Compound; Space group; Theory; Bulk modulus [GPa]; measured
ordered In₀.₄Al₀.₆P; #44; PBEsol; 78; -
Sn₅SiC₆; #157; r2SCAN; 150; -
ordered In₂Te₁.₅S₁.₅; #1; PBEsol; 22; -
B1 zirconium carbide; -; r2SCAN; 231; bulk modulus = 223 GPa (cubic, polycrystal, 293 K)
Na8SeS3; Pm-3m; PBEsol; 29; -
Ag₃Cu₃Sn₂; #6; SevenNet-0 (machine-learned potential); 85; -
InAlBAs3; P3m1; PBE; 67; -
ordered Cd₀.₂Zn₀.₈S; #119; Stillinger-Weber (force field); 75; -
ordered Ga₀.₅Al₀.₅As₀.₂₅Sb₀.₇₅; #6; PBEsol; 57; -
NiZnSe2; R-3m; PBE; 83; -
Ta₄WC₅; #71; PET-OMat-S (machine-learned potential); 334; -
YIn₃Al₄O₁₂; #146; MACE-MPA-0 (machine-learned potential); 182; -
ordered Li₃SbSe₁.₅S₁.₅; #1; PET-OMat-S (machine-learned potential); 20; -
ordered Ni₂Hf₀.₅Zr₀.₅Si₂; #65; MACE-MPA-0 (machine-learned potential); 160; -
SnW₃O₈; #71; PBEsol; 237; -
Y₂LuScTa₄O₁₆; #5; MACE-MPA-0 (machine-learned potential); 157; -
CoCuAl2; Cmme; MACE-MPA-0 (machine-learned potential); 153; -
SnPbGe₂Se₄; #6; rVV10; 30; -
ordered AlTe₀.₅Se₀.₅; #187; PET-OMat-S+D3(BJ) (machine-learned potential); 28; -
Al4As3P; P-43m; GFN1-xTB (tight binding); 68; -
HfZrZn; #107; PBEsol; 113; -
SrBi2O6; P-31m; r2SCAN+rVV10; 86; -
ordered Ge₀.₅Si₀.₅O₂; #65; r2SCAN; 283; -
Cu₃AgO₂; #166; r2SCAN; 85; -